| formula | symmetry | case | method | result | measured |
|---|---|---|---|---|---|
| AlTeBr$_{3}$Cl$_{4}$ | R3m, rhombohedral | - | r2SCAN+D4 | ρ 2.83 g/cm^3 | - |
| LaY$_{2}$Ge | Cmcm, orthorhombic | - | r²SCAN | ρ 5.35 g/cm^3; E$_{compound}$ − E$_{competing}$ phases 54 meV/atom; atomization energy per atom 4.58 eV atom⁻¹; electronic DOS g(E$_{F}$) 0.76 per eV per atom | - |
| K$_{4}$CdZnPb$_{2}$ | C2/m, monoclinic | - | r2SCAN+rVV10 | ρ 4.26 g/cm^3; E$_{compound}$ − E$_{competing}$ phases 11 meV/atom; atomization energy per atom 1.83 eV atom⁻¹ | - |
| L10 TiRh | - | - | GGA-PBE | ρ 8.35 g/cm^3; E$_{compound}$ − E$_{competing}$ phases 8 meV/atom; atomization energy per atom 6.24 eV atom⁻¹; electronic DOS g(E$_{F}$) 1.35 per eV per atom | TiRh (phase not stated): density 8.31 g/cm³ |
| La$_{2}$NiBi$_{4}$ | Amm2, orthorhombic | no spin | r2SCAN+rVV10 | ρ 9.68 g/cm^3; atomization energy per atom 4.03 eV atom⁻¹; electronic DOS g(E$_{F}$) 0.641 per eV per atom | - |
| Li$_{4}$O(SO$_{4}$) | F-43m, cubic | - | r2SCAN+D4 | ρ 1.99 g/cm^3; E$_{compound}$ − E$_{competing}$ phases 80 meV/atom | - |
| ZrV$_{2}$O$_{6}$F$_{2}$ | P-3m1, trigonal | - | r2SCAN+rVV10 | ρ 3.30 g/cm^3; atomization energy per atom 6.15 eV atom⁻¹ | - |
| PbHgI$_{4}$ | Cm, monoclinic | - | r2SCAN+rVV10 | ρ 6.11 g/cm^3; E$_{compound}$ − E$_{competing}$ phases 26 meV/atom; atomization energy per atom 2.12 eV atom⁻¹ | - |
| Ca$_{2}$ZnBiAs | Cmc2$_{1}$, orthorhombic | - | r²SCAN | ρ 5.32 g/cm^3; E$_{compound}$ − E$_{competing}$ phases 22 meV/atom; atomization energy per atom 3.11 eV atom⁻¹ | - |
| Sr$_{2}$(CO$_{3}$)(SeO$_{3}$) | Pm, monoclinic | - | r²SCAN | ρ 4.23 g/cm^3; E$_{compound}$ − E$_{competing}$ phases 19 meV/atom; atomization energy per atom 5.32 eV atom⁻¹ | - |
| Cs$_{3}$SbBr$_{6}$ | Fm-3m, cubic | - | r2SCAN+rVV10 | ρ 3.68 g/cm^3; E$_{compound}$ − E$_{competing}$ phases 103 meV/atom; atomization energy per atom 2.86 eV atom⁻¹ | - |
| SrSbH | P2$_{1}$/m, monoclinic | - | r²SCAN | ρ 4.48 g/cm^3; E$_{compound}$ − E$_{competing}$ phases 102 meV/atom; atomization energy per atom 2.90 eV atom⁻¹; electronic DOS g(E$_{F}$) 0.13 per eV per atom | - |
| zirconium monogermanide | Fm-3m, cubic | - | r2SCAN+rVV10 | ρ 6.70 g/cm^3; E$_{compound}$ − E$_{competing}$ phases 33 meV/atom; atomization energy per atom 5.89 eV atom⁻¹; electronic DOS g(E$_{F}$) 0.20 per eV per atom | - |
| AgIn2AsSe2 | R3m | - | r2SCAN+rVV10 | ρ 6.05 g/cm^3; E$_{compound}$ − E$_{competing}$ phases 122 meV/atom; atomization energy per atom 3.15 eV atom⁻¹; electronic DOS g(E$_{F}$) 0.04 per eV per atom | - |
| CaMgSi$_{2}$P$_{4}$ | I-4, tetragonal | - | r²SCAN | ρ 2.39 g/cm^3; atomization energy per atom 3.94 eV atom⁻¹ | - |
| SrAlSi | P-6m2, hexagonal | - | r²SCAN | ρ 3.17 g/cm^3; E$_{compound}$ − E$_{competing}$ phases -36 meV/atom; atomization energy per atom 3.82 eV atom⁻¹; electronic DOS g(E$_{F}$) 0.39 per eV per atom | - |
| Ga$_{2}$NbSbO$_{8}$ | P2, monoclinic | - | r²SCAN | ρ 6.31 g/cm^3; E$_{compound}$ − E$_{competing}$ phases 10 meV/atom; atomization energy per atom 5.29 eV atom⁻¹ | - |
| LiTiSi | P4/nmm | - | r²SCAN | ρ 3.08 g/cm^3; E$_{compound}$ − E$_{competing}$ phases 127 meV/atom; atomization energy per atom 4.09 eV atom⁻¹; electronic DOS g(E$_{F}$) 0.46 per eV per atom | - |
| HfTi$_{3}$CN$_{3}$ | Pm-3m, cubic | - | r²SCAN | ρ 7.62 g/cm^3; E$_{compound}$ − E$_{competing}$ phases 38 meV/atom; atomization energy per atom 7.01 eV atom⁻¹; electronic DOS g(E$_{F}$) 0.36 per eV per atom | - |
| Sr$_{3}$Ga$_{2}$Si$_{2}$ | Immm, orthorhombic | - | r²SCAN | ρ 4.04 g/cm^3; E$_{compound}$ − E$_{competing}$ phases -14 meV/atom; atomization energy per atom 3.50 eV atom⁻¹; electronic DOS g(E$_{F}$) 0.27 per eV per atom | - |
| TaV$_{3}$H$_{4}$ | C2/m, monoclinic | - | r²SCAN | ρ 8.28 g/cm^3; E$_{compound}$ − E$_{competing}$ phases 46 meV/atom; atomization energy per atom 4.13 eV atom⁻¹; electronic DOS g(E$_{F}$) 0.29 per eV per atom | - |
| NaNdTiO$_{4}$ | P4/nmm, tetragonal | - | r²SCAN | ρ 5.14 g/cm^3; E$_{compound}$ − E$_{competing}$ phases -2 meV/atom | - |
| PaNi | Cmcm, orthorhombic | - | r²SCAN | ρ 13.17 g/cm^3; E$_{compound}$ − E$_{competing}$ phases -35 meV/atom; atomization energy per atom 5.84 eV atom⁻¹; electronic DOS g(E$_{F}$) 1.07 per eV per atom | - |
| LiZn2Al | Fm-3m | - | GGA-PBE | ρ 4.52 g/cm^3; E$_{compound}$ − E$_{competing}$ phases 6 meV/atom; atomization energy per atom 1.95 eV atom⁻¹; electronic DOS g(E$_{F}$) 0.25 per eV per atom | - |